DFT results

cubic BaSrCrNbO₆ (F4̄3m, #216) (FM) was studied in r2SCAN, where its a equals 7.979 angstrom, its ρ_calc equals 6.092 g/cm3 and its avg. NN distance r_NN equals 2.157 angstrom. Within PBEsol, trigonal CoPt₂Cu₂ (P3̄m1, #164) is found to have an a of 2.665 angstrom, a lattice parameter c of 10.52 angstrom, a ρ_calc of 14.79 g/cm3, an avg. NN distance r_NN of 2.561 angstrom, a minimum first-shell distance around Pt of 2.603 angstrom and a longest Pt–neighbour distance in the first coordination sphere of 2.665 angstrom.